Computed values

Within MS2, In4SiGeO2 (C2) (remark: doubtful: the average over energy may be far from the value at the Fermi level itself, and can even change the other way) is found to have an electronic DOS in a window of about ±0.4 eV centered on the Fermi energy of 0.134 states/eV per atom.
Br substituting for O in delafossite AgAlO2 (R-3m) (1 in 14) was studied in vdW-DF2 (remark: doubtful: it includes the strain energy of another functional's geometry), where its substitution energy E_sub equals 4.98 eV.
A neutral vacancy on the Ta sublattice (V_Ta) in Ru4TaHf3 (P4/mmm) (32-atom host supercell, chemical potentials taken from the elemental phases) was studied in SCAN+rVV10 (remark: doubtful: it includes the strain energy of another functional's geometry), where its formation enthalpy equals 1.91 eV.
Within AM05, a (10-10)-oriented surface of Cu4Ti3Si2 (P-62m) (t_film = 10.5 Å) is found to have an electronic DOS in a window of about ±0.2 eV centered on the Fermi energy of 0.630 states/eV per atom.
AlCo4Si3Ge4 (I-42m) was studied in r2SCAN, where its formation energy per atom equals -0.20 eV atom⁻¹.
CeCs2IBr5 (Cm) was studied in SOGGA, where its Cs2CeBr6–Cs2CeI6 mixing energy (P-3m1 endmembers as reference) equals 3.641 meV per atom.
A (001)-oriented surface of Ti2Hf2N3 (C2/m) (t_film = 15.2 Å) was studied in PBEsol, where its γ_surf equals 2.27 J/m2.
A Ta substitutional on Hf (Ta_Hf) in HfMnF6 (Fm-3m) (1 in every 4 substituted) was studied in r2SCAN50 (remark: doubtful: the run may have ended in a false, metastable or unconverged electronic or spin state), where its calculated maximum gap around the Fermi energy equals 5.348 eV and its calculated energy gap between occupied and unoccupied states equals 0.000 eV.
Within r2SCAN, a (110)-oriented surface of Ru4MoHf5 (P4/mmm) (t_film = 6.8 Å) (remark: doubtful) is found to have an electronic DOS in a window of about ±0.2 eV centered on the Fermi energy of 0.942 states/eV per atom.
A (110)-oriented surface of CuRhTi (I4mm) (t_film = 11.1 Å) was studied in r2SCAN, where its γ_surf equals 1.96 J/m2.
Within LDA, ZrHf2ScN4 (P2/m) is found to have an electronic DOS in a window of about ±0.4 eV centered on the Fermi energy of 0.291 states/eV per atom.
Within N12, Sr5In3 (Fmmm) is found to have an electronic DOS in a window of about ±0.4 eV centered on the Fermi energy of 1.051 states/eV per atom.